Computed values

Crystal, Space group, System, measured, Functional, Remark, Result
trigonal TiTa3C2, "P3m1, #156", -, -, DFT (r2SCAN), -, "resistivity times mean free path, ρλ (along c) 12.01 10⁻¹⁶ Ω m²"
tetragonal Ca2InSn, "P4/mmm, #123", -, -, PET-OMat-S (machine-learned potential), -, volume 28.3 Å³ per atom
Sn4Pb2SeTe5, P3m1, -, -, DFT-PBEsol, -, formation energy -0.34 eV per atom
W4Nb3Mo, Cm, "+1.5% biaxial strain in the (001) plane, other dimensions held", -, PET-MAD-S 1.6 (machine-learned potential), -, lowest optical phonon at the zone centre (negative if imaginary) 119.8 cm⁻¹
tetragonal Ba2HfS2Se2, "I4/mmm, #139", -1.2% (001) biaxial strain, -, DFT (r2SCAN), -, lowest optical phonon at the zone centre (negative if imaginary) 61.69 cm⁻¹
stannite-type CZTS, -, +3% axial strain in the [100] direction, -, hybrid DFT (HSE06), -, calculated smallest direct gap 1.077 eV
trigonal Ga3AlSbAs3, "P3m1, #156", -, -, hybrid DFT (HSE06), doubtful: the gap is so narrow that the bands may be inverted, hole mass (harmonic mean over directions) 0.148 m_e
orthorhombic ZnCd2S3, "Cmc21, #36", -, -, DFT (r2SCAN), -, density 4.596 g/cm³; mean distance to the nearest neighbour 2.405 Å; lattice constant a 12.13 Å; lattice constant b 7.008 Å; lattice constant c 6.569 Å; mean distance from the Zn site to its 4 nearest neighbours 2.340 Å
tetragonal AgNi2VS4, "P-42m, #111", +2.4% axial strain in the [110] direction, -, DFT (r2SCAN), -, mean transverse strain -0.949 %
Au2In2BiSb, P-4m2, -, -, DFT-PBEsol, -, volume 25.2 Å³ per atom
monoclinic Li2YSbTe3Se, "Pm, #6", -, -, DFT-PBEsol, -, static dielectric constant 32.4
orthorhombic Pb3CdSSe3, "Imm2, #44", -, -, rVV10, -, formation energy -0.53 eV per atom
hexagonal Sr2Si3Al, "P-6m2, #187", -, -, DFT-PBEsol, -, "resistivity times mean free path, ρλ (along c) 37.46 10⁻¹⁶ Ω m²; Poisson's ratio (Hill average) 0.234; longitudinal speed of sound in a polycrystal 5.436 km/s; transverse speed of sound in a polycrystal 3.204 km/s; elastic Debye temperature 371.2 K"
FrFeF6, R-3m, -, -, DFT (LDA), -, formation energy -2.31 eV per atom
monoclinic TiSnS3Se, "Pm, #6", -, -, r²SCAN+D3(BJ), -, formation energy -0.96 eV per atom
rhombohedral BaPdCuGa, "R3m, #160", -3% (0001) biaxial strain, -, DFT (r2SCAN), without LO-TO splitting, highest zone-center phonon 232 cm⁻¹
Ba3Zn3SbAs2H3, R3, -, -, PET-OMAD-S (machine-learned potential), -, formation energy -0.70 eV per atom
Al3P2As, Imm2, -, -, mBEEF, -, hole mass (harmonic mean over directions) 0.378 m_e
orthorhombic KNa2ZnH5, "Immm, #71", -, -, DFT (r2SCAN), -, calculated smallest direct gap 2.297 eV
orthorhombic ordered In0.8Ga0.2N, "Imm2, #44", -, -, DFT-PBEsol, -, bulk modulus 143 GPa
CuGaTe2, R-3m, -, CuGaTe2 (I-42d): formation enthalpy -168.2 kJ/mol, DFT-PBEsol, -, formation energy -0.10 eV per atom
trigonal In2CCl2, "P-3m1, #164", -, -, hybrid DFT (HSE06), -, lowest optical phonon at the zone centre (negative if imaginary) 79.16 cm⁻¹
tetragonal Pt5Cu4, "I4/mmm, #139", -, -, DFT (r2SCAN), -, density of states within about 0.2 eV of the Fermi level 0.843 states/eV per atom
tetragonal Ca2GaNbO6, "I4/m, #87", -, -, RPA@r²SCAN, -, formation energy -2.92 eV per atom
ZrSSe, R-3m, -, -, rev-vdW-DF2, -, lowest optical phonon at the zone centre (negative if imaginary) 23.88 cm⁻¹
rhombohedral InBPSb, "R3m, #160", -0.5% axial strain in the [0001] direction, -, DFT (r2SCAN), -, volume 21.9 Å³ per atom
NaScCdF6, P3, -, -, r²SCAN+SOC, -, formation energy -3.38 eV per atom
tetragonal GeSi6C, "P-42m, #111", -, -, DFT (LDA), -, density of states within about 0.2 eV of the Fermi level 0.060 states/eV per atom
ZrSi2Ge, I4/mmm, -, -, DFT (LDA), -, volume 16.1 Å³ per atom
monoclinic VMoSi4, "C2/m, #12", -, -, DFT-PBEsol, -, elastic Debye temperature 752.6 K
monoclinic Ca2NiPtGa, "Cm, #8", -, -, r²SCAN-L, -, volume 20.2 Å³ per atom
tetragonal FeCoS2, "P-4m2, #115", -, -, LAK, doubtful: it includes the strain energy of another functional's geometry, formation energy -0.15 eV per atom